Calculated properties

According to hybrid DFT (HSE06), zinc on the hafnium site near the interface of a-HfO₂ on a-In₃GaZn₂O₈ (distance to interface 2 = 0.9 Å, in a-HfO₂, O coordination number 8) (remark: one site in one model; a metastable level; the glass itself may hold the carrier; includes a wider rearrangement of the stack; involves a charge at which the stack's own anions bond to each other; this method missed its lab check) has an ε(+1/0) − E_VBM, a-In₃GaZn₂O₈ of 0.82 eV, an E_c − E(+1/0), amorphous In₃GaZn₂O₈ of 1.45 eV, an ε(+1/0) − E_VBM, a-HfO₂ of 0.77 eV and an E_c − E(+1/0), amorphous HfO₂ of 4.78 eV.

According to DFT (r2SCAN), O interstitial near the amorphous Al₂O₃/amorphous In₃GaZn₂O₈ interface (a-Al₂O₃, 0.3 Å from interface 1, bonding 3 Al (charge 0) / 3 Al + 1 In (charge -2)) (remark: one site in one model; a metastable level in HSE06; the defect moves or rebonds away from this site; its depth differs with its charge; the same calculation in HSE06 missed its lab check) has an ε(0/-1) − E_VBM, a-In₃GaZn₂O₈ of 1.18 eV and an ε(-1/-2) − E_VBM, a-In₃GaZn₂O₈ of 0.72 eV.